DD-PBE0 on r2SCAN geometries gives Sb_i in amorphous SiO<sub>2</sub> (q = -1 e, Fermi level in mid-gap, arithmetic mean over the global-minimum sites of the cells) (remark: not checked against measurements; a learned potential made the glass) a solution energy (atomic Sb reference) of 3.05 eV. r2SCAN+rVV10 on rescaled r2SCAN geometries predicts that O trapped at a vacancy of Ni in NiAl in Pm-3m (O next to 4 Al and 1 Ni, including the vacancy's formation, O taken from H2O with release of H2, removed Ni referred to the pure element) (remark: not checked against measurements) has a solution energy E<sub>sol</sub> excluding zero-point energy of 1.44 eV and a solution energy with zero-point vibrational energy (ZPVE) evaluated at the r2SCAN level of 1.20 eV. PBEsol on r2SCAN geometries predicts that interstitially incorporated In in H-containing amorphous SiOCN (11% H) (q = +2 e, Fermi level in mid-gap, arithmetic mean over the global-minimum sites of the cells) (remark: not checked against measurements; the glass is a bond-switching model; charge or spin leaves the guest in some cells) has a heat of solution relative to bulk In of 3.79 eV and a solution energy (atomic In reference) of 1.07 eV. HSE06 on r2SCAN geometries predicts that amorphous SiOₓ (x = 1.75) containing one interstitial Cu atom (q = +1 e, Fermi level in mid-gap, arithmetic mean over the global-minimum sites of the cells) (remark: not checked against measurements; the glass is a bond-switching model) has a solution energy (atomic Cu reference) of -0.76 eV. r2SCAN+rVV10 predicts that one N2 molecule in amorphous SiO2 with one OH group to six Si (modelled as Si36O75H6) (at one cell's lowest site, centred 3.21 Å from the nearest atom of the undisturbed glass, closest contact N to O 3.01 Å) (remark: not checked against measurements; the glass is a bond-switching model) has an E<sub>sol</sub> (vs. free gas, < 0 if bound) of -0.29 eV and a solution-energy zero-point correction ΔE<sub>ZPE</sub> of 0.02 eV. RPBE on r2SCAN geometries gives nickel-site gold in NiSi in Pnma, no. 62 (rich limits from the elemental reference phases or the onset of spontaneous vacancy formation, neglecting secondary compound phases) (remark: not checked against measurements) an E<sub>sol</sub>(Au), Ni-rich, μ_Au = E<sub>bulk</sub>(Au) of 1.72 eV and an E<sub>sol</sub>(Au), Si-rich, μ_Au = E<sub>bulk</sub>(Au) of 0.79 eV. r2SCAN on r2SCAN+rVV10 geometries gives one triplet O2 molecule in OSG network (SiCOH) of composition Si<sub>32</sub>C<sub>16</sub>O<sub>48</sub>H<sub>32</sub> whose bridging units are 25% CH<sub>2</sub> (lowest-energy interstitial site of one cell, centre 2.33 Å from the nearest pristine host atom, shortest contact with the host O···H 2.52 Å) (remark: not checked against measurements; the glass is a bond-switching model; the search can miss sites where the gas takes an electron or reacts) an E<sub>sol</sub> (vs. free gas, < 0 if bound) of -0.05 eV. RPBE on rescaled r2SCAN geometries predicts that hydrogen at an interstitial site in Cu in Fm-3m, no. 225 (ground-state configuration, H adjacent to 6 Cu, H<sub>2</sub> gas as the H reservoir) has a solution energy E<sub>sol</sub> excluding zero-point energy of 0.59 eV and a solution energy with zero-point vibrational energy (ZPVE) evaluated at the r2SCAN level of 0.60 eV.